Computed values

Within r²SCAN+rVV10, Ge(111) terminated with 1 ML H (one per top Ge atom) and carrying an extra 1.6 H/nm² (surface area of 1.25 nm² per cell) (remark: a rebuilt layer, which a real surface needn't reach; from a provisional projection) is found to have a mean ICOHP in the starting surface of the germanium–germanium back bonds that remain intact, surface Ge subsequently bonded to 1 added H of -5.27 eV and a mean ICOHP per intact Ge–Ge back bond in the modified surface, surface Ge carrying 1 added H of -5.27 eV.